First-principles data

Sc<sub>3</sub>PdZn<sub>3</sub>Ge<sub>2</sub> [P-62m] by r²SCAN -> cell volume per atom 17.1 Å^3/atom
BaInAs [P3m1] by r2SCAN+rVV10 -> cell volume per atom 32.4 Å^3/atom